Computed values

BiAl2As in I-42d, tetragonal was studied in r2SCAN+rVV10, where its heat of formation equals -0.3 eV atom⁻¹. AlGeSe3 in R-3, rhombohedral was studied in rev-vdW-DF2, where its heat of formation equals -0.5 eV atom⁻¹. Within r2SCAN+U+rVV10, CuAs2O6 in C2/m is found to have a heat of formation of -1.3 eV atom⁻¹. FeAl (iron monoaluminide) in P4/mmm, tetragonal was studied in DFT (r2SCAN), where its heat of formation equals -0.2 eV atom⁻¹. Experimentally, FeAl (Pm-3m) has a formation enthalpy of -51.04 kJ/mol (298 K). Cd20Ni2Nd in Fd-3m, cubic was studied in DFT (r2SCAN), where its heat of formation equals -0.1 eV atom⁻¹. antifluorite dilithium oxide was studied in r2SCAN+rVV10, where its heat of formation equals -2.0 eV atom⁻¹. As measured, Li2O (Fm-3m) has a formation enthalpy of -599.1 kJ/mol, or -2.07 eV/atom (anti-CaF2 type). Cu4Pd in P42/m, tetragonal was studied in DFT (r2SCAN), where its heat of formation equals -0.1 eV atom⁻¹. CdAl4As4S in Cm was studied in r2SCAN+rVV10, where its heat of formation equals -0.7 eV atom⁻¹. Within DFT (r2SCAN), MoBaTeO5F2 in P21/c, monoclinic is found to have a heat of formation of -2.4 eV atom⁻¹. Al17La2 in R-3m, rhombohedral was studied in DFT (r2SCAN), where its heat of formation equals -0.2 eV atom⁻¹. alpha-trizinc divanadate was studied in DFT (r2SCAN), where its heat of formation equals -2.2 eV atom⁻¹. Within DFT (r2SCAN), Pd4La3Ge4 in Immm, orthorhombic is found to have a heat of formation of -0.9 eV atom⁻¹. CsTlSe2 in C2/c was studied in DFT (r2SCAN), where its heat of formation equals -0.8 eV atom⁻¹. LiCaLaH6 in P3 was studied in DFT (r2SCAN), where its heat of formation equals -0.6 eV atom⁻¹. Within DFT (r2SCAN), chalcopyrite copper thiogallate in I-42d, tetragonal is found to have a heat of formation of -0.7 eV atom⁻¹. Within DFT (r2SCAN), Sr3GeN3 in R-3, rhombohedral is found to have a heat of formation of -0.8 eV atom⁻¹.